Calculated properties

Ir4Ru3 (I4/mmm)
functional: r2SCAN meta-GGA
density of states within about 0.2 eV of the Fermi level: 0.897 states/eV per atom

CdNi5 (Cmmm)
functional: optPBE-vdW
remark: doubtful: it includes the strain energy of another functional's geometry
formation energy: 0.1 eV/atom

PtSnSe4 (Imma)
functional: SCAN
theoretical smallest direct gap: 0.561 eV

Sc2Te2Se (Immm)
functional: MACE-MPA-0 (machine-learned potential)
volume: 28 Å³/atom

CoNi4Al5 (P3m1)
functional: r2SCAN meta-GGA
density of states within about 0.2 eV of the Fermi level: 0.571 states/eV per atom
spin polarisation near the Fermi level: -27.05 %
largest spin moment on one atom: 1.568 μB

CuLaCdAsP (Cm)
functional: GGA-PBEsol
formation energy: -0.7 eV/atom

Hg3ZnMg2Sr2Si4 (Cm), Cm-type order, 50% pairs of dissimilar atoms
functional: GGA-PBEsol
density: 6.523 g/cm³
mean distance to the nearest neighbour: 2.680 Å
lattice constant a: 15.22 Å
lattice constant b: 8.762 Å
lattice constant c: 10.79 Å
β of the conventional cell: 134.8 °

ZnO (R3m), -1% biaxial strain in the (10-10) plane
functional: Tersoff (force field)
energy relative to the unstrained cell: 1.369 meV/atom
mean in-plane stress, positive in tension: -1.745 GPa

Al4B3Sb7 (Imm2)
functional: HSE06 hybrid DFT
theoretical band gap: 0.9 eV

Pd2Ge (P-62m), on the lattice of Ni2Ge
functional: r2SCAN meta-GGA
mean distance to the nearest neighbour: 2.382 Å
mean distance from the Pd site to its first shell of neighbours: 2.601 Å

lanthanum yttrium oxide (Imma)
functional: HSE06+BSE
refractive index at 589 nm with excitons: 2.132

Zn4HgSe4Te (R3m)
functional: rMS-RPBEl
remark: doubtful: it includes the strain energy of another functional's geometry
formation energy: -0.5 eV/atom

Ga2AlTe4 (C2)
functional: WC
remark: doubtful: it includes the strain energy of another functional's geometry
energy relative to the I-42m order: 19.43 meV/atom

W3Mo2N5 (Cm), -0.5% biaxial strain in the (001) plane
functional: r2SCAN meta-GGA
density of states within about 0.2 eV of the Fermi level: 0.512 states/eV per atom
energy relative to the unstrained cell: 1.122 meV/atom
mean in-plane stress, positive in tension: -3.336 GPa

CuGaSiTe4 (I-4), on the lattice of CuInSiTe4
functional: r2SCAN meta-GGA
hole mass (harmonic mean over directions): 0.429 m_e
shear modulus (Hill average): 19.09 GPa
Young's modulus (Hill average): 45.48 GPa
elastic constant C11: 43.52 GPa
elastic constant C12: 8.85 GPa

PbRuNbLi (F-43m)
functional: HSE06 hybrid DFT
formation energy: -0.2 eV/atom